Computed values

beryllium-doped InAlP2 (P-4m2) containing 6.8×10²⁰ cm⁻³ of substitutional Be_In (6.25% of that sublattice), ordered alloy, periodic array of neutral dopants, at the undoped r2SCAN lattice, no spin-orbit coupling / r2SCAN (remark: not checked against measurements) / Ω_cell × rms hole–dopant matrix element Mkk′ for k and k′ 0.55 Å⁻¹ apart at 0.19 eV from the band edge 22 eV Å³
C_P-doped InAlP2 (P-4m2) at 6.25% site fraction, 1.4×10²¹ C/cm³, ordered alloy, periodic array of neutral dopants, at the undoped r2SCAN lattice, no spin-orbit coupling / HSE06 on r2SCAN geometries (remark: not checked against measurements) / Ω_cell × rms hole–dopant matrix element Mkk′ for k and k′ 0.78 Å⁻¹ apart at 0.21 eV from the band edge 6 eV Å³
bulk ZnTe (F-43m) in which Cu substitutes for 6.25% of the Zn (N_Cu = 1.1×10²¹ cm⁻³), periodic array of neutral dopants, at the undoped r2SCAN+rVV10 lattice, no spin-orbit coupling / r2SCAN (remark: not checked against measurements) / Ω_cell × rms hole–dopant matrix element Mkk′ for k and k′ 0.73 Å⁻¹ apart at 0.23 eV from the band edge 120 eV Å³
F-43m InAs host with calcium incorporated at 3.12% of the indium lattice positions (5.6×10²⁰ cm⁻³), periodic array of neutral dopants, at the undoped r2SCAN+rVV10 lattice, no spin-orbit coupling / HSE06 on r2SCAN geometries (remark: not checked against measurements) / Ω_cell × rms hole–dopant matrix element Mkk′ for k and k′ 0.52 Å⁻¹ apart at 0.24 eV from the band edge 37 eV Å³